Calculated properties

Within r2SCAN+rVV10, CdTlICl2 (space group Imma) is found to have an E_form of -1.11 eV/atom. AuAgLu2O4 (space group P2/m) (spin polarisation off) was studied in r2SCAN+rVV10, where its atomic volume equals 15.4 Å^3/atom.